trigonal ordered HfS0.5Se0.5Te (space group P3m1, no. 156)
functional: DFT-LDA
mean density of states in a window of roughly ±0.2 eV centred on EF: 0.260 states/eV per atom